clean (110) surface of NiAl, C atom (bonded to H and 2 C, and to Ni of the surface; one of 2 alike) of intact adsorbed thiophene, coverage 1.08 per nm²
functional: r2SCAN ΔSCF on r2SCAN+rVV10 geometries
remark: its lab check passed, but had no case like this
core-level C 1s binding energy (from the Fermi level, calibrated to one measured line): 284.39 eV

Ru(0001) with a quarter monolayer of atomic oxygen adsorbed at hcp hollows in a (2×2) arrangement, C atom (in C10H9Ru; bonded to H, 2 C and Ru; one of 8 alike) of the adsorbed product of the step RuCp2 → C10H9Ru* + H* (RuCp2 dissociates at a C-H bond of a ring), coverage 0.99 per nm²
functional: PBEsol ΔSCF on r2SCAN+rVV10 geometries
remark: its lab check passed, but had no case like this; the product may have lower forms; the hole is probably overscreened in this small cell; a charge-transfer final state, so the main line may lie higher
core-level C 1s binding energy (from the Fermi level, calibrated to one measured line): 284.83 eV

SiO2(101) (α-cristobalite, 4.9 Si–CH3 nm⁻²), C atom (in C5H8O2; bonded to 3 H and C; one of 2 alike) of reacted acetylacetone (enol) (turned into C6H11O2 (with CH3 from the slab, on Si)), coverage 0.61 per nm²
functional: HSE06 ΔSCF on r2SCAN+rVV10 geometries
remark: its lab check passed, but had no case like this; other products may be lower
core-level C 1s binding energy (from the vacuum level of the adsorbate-free surface, calibrated to one measured line): 289.50 eV

surface-hydroxylated m-HfO2(-111) (2.3 OH_t and 2.3 OH_br per nm²), C atom (bonded to 3 H and Al; C-Al 1.95 Å) of intact adsorbed AlMe2Cl, coverage 0.76 per nm²
functional: HSE06 ΔSCF on r2SCAN+rVV10 geometries
remark: its lab check passed, but had no case like this
core-level C 1s binding energy (from the vacuum level of the adsorbate-free surface, calibrated to one measured line): 288.16 eV

adsorbate-free (100) surface of Si0.5Ge0.5 with p(2×2)-ordered tilted dimers, C atom (in C2H5; bonded to 3 H and C) of reacted AlEt3 (split into C4H10Al (on Ge) and C2H5 (on Si)), coverage 0.82 per nm²
functional: r2SCAN ΔSCF on r2SCAN+rVV10 geometries
remark: its lab check passed, but had no case like this; one random arrangement of the alloy; other products may be lower
core-level C 1s binding energy (from the vacuum level of the adsorbate-free surface, calibrated to one measured line): 289.37 eV

clean Rh(111), C atom (in C2H5Zn; bonded to 2 H, C and Zn) of reacted ZnEt2 (split into C2H5Zn (on Rh) and C2H5 (on Rh)), coverage 1.01 per nm²
functional: PBEsol ΔSCF on r2SCAN+rVV10 geometries
remark: its lab check passed, but had no case like this; other products may be lower; a charge-transfer final state, so the main line may lie higher
core-level C 1s binding energy (from the Fermi level, calibrated to one measured line): 283.12 eV

clean Ir(111), C atom (in C4MoO4; bonded to O and Mo, and to Ir of the surface) of reacted Mo(CO)6 (split into C4MoO4 (on Ir) and 2 × CO (on Ir)), coverage 0.98 per nm²
functional: PBEsol ΔSCF on r2SCAN+rVV10 geometries
remark: its lab check passed, but had no case like this; other products may be lower
core-level C 1s binding energy (from the Fermi level, calibrated to one measured line): 285.50 eV

bare W(110), C atom (bonded to H, 2 C and Ru; one of 3 alike) of intact adsorbed (2,4-dimethylpentadienyl)(ethylcyclopentadienyl)ruthenium, coverage 0.88 per nm²
functional: PBEsol ΔSCF on r2SCAN+rVV10 geometries
remark: its lab check passed, but had no case like this; partly dissociated, with a bond stretched by over 18%
core-level C 1s binding energy (from the Fermi level, calibrated to one measured line): 284.75 eV

pristine p(2×2)-reconstructed Si(100) with buckled dimers, C atom (in C9H17HfN2; bonded to 3 H and N; one of 4 alike) of the adsorbed product of the step HfCp(NMe2)3 → Hf(C5H5)(NMe2)2* + NMe2*, coverage 0.85 per nm²
functional: HSE06 ΔSCF on r2SCAN+rVV10 geometries
remark: its lab check passed, but had no case like this; the product may have lower forms
core-level C 1s binding energy (from the vacuum level of the adsorbate-free surface, calibrated to one measured line): 290.76 eV

bare TiN(100), C atom (bonded to 3 H and C) of intact adsorbed SiMe3(OEt), coverage 0.86 per nm²
functional: PBEsol ΔSCF on r2SCAN+rVV10 geometries
remark: its lab check passed, but had no case like this; the hole is probably overscreened in this small cell
core-level C 1s binding energy (from the Fermi level, calibrated to one measured line): 286.26 eV

NH2- and NH-covered beta-phase Si3N4(0001) (6.0 and 6.0 per nm², respectively), C atom (in C4H12NSi; bonded to 2 H, N and C; one of 2 alike) of the adsorbed product of the step N-H* + SiH2(NEt2)2 → N-SiH2(NEt2)* + HNEt2, coverage 0.67 per nm²
functional: PBEsol ΔSCF on r2SCAN+rVV10 geometries
remark: its lab check passed, but had no case like this; the product may have lower forms
core-level C 1s binding energy (from the vacuum level of the adsorbate-free surface, calibrated to one measured line): 289.95 eV

clean Mo(110), C atom (bonded to H and 2 C, and to 2 Mo of the surface; one of 2 alike) of intact adsorbed (2,4-dimethylpentadienyl)(ethylcyclopentadienyl)ruthenium, coverage 0.89 per nm²
functional: r2SCAN ΔSCF on r2SCAN+rVV10 geometries
remark: its lab check passed, but had no case like this; partly dissociated, with a bond stretched by over 18%
core-level C 1s binding energy (from the Fermi level, calibrated to one measured line): 284.20 eV

pristine p(2×2)-reconstructed Ge(100) with buckled dimers, C atom (bonded to 3 H and C; one of 2 alike) of intact adsorbed acetylacetone (enol), coverage 0.78 per nm²
functional: PBEsol ΔSCF on r2SCAN+rVV10 geometries
core-level C 1s binding energy (from the vacuum level of the adsorbate-free surface, calibrated to one measured line): 289.48 eV

hydroxylated α-Al2O3(0001) slab carrying 15.3 bridging OH groups per square nanometer of surface, C atom (bonded to 3 H and Al) of intact adsorbed AlMeCl2, coverage 0.73 per nm²
functional: r2SCAN ΔSCF on r2SCAN+rVV10 geometries
remark: its lab check passed, but had no case like this
core-level C 1s binding energy (from the vacuum level of the adsorbate-free surface, calibrated to one measured line): 287.77 eV

bare amorphous InGaZnO4, C atom (bonded to O and Co, and to O of the surface) of intact adsorbed CoCp(CO)2, coverage 0.86 per nm²
functional: PBEsol ΔSCF on r2SCAN+rVV10 geometries
remark: its lab check passed, but had no case like this; one small patch, and a learned potential made the glass; a bond of the surface opens; less sure, as electrons probably drifted into a level that the hole pulls down
core-level C 1s binding energy (from the vacuum level of the adsorbate-free surface, calibrated to one measured line): 293.20 eV

clean (110) surface of RuAl, C atom (bonded to O and Ru, and to 2 Ru and Al of the surface; one of 3 alike) of intact adsorbed tricarbonyl(1,3-cyclohexadiene)ruthenium, coverage 1.00 per nm²
functional: PBEsol ΔSCF on r2SCAN+rVV10 geometries
remark: its lab check passed, but had no case like this
core-level C 1s binding energy (from the Fermi level, calibrated to one measured line): 285.63 eV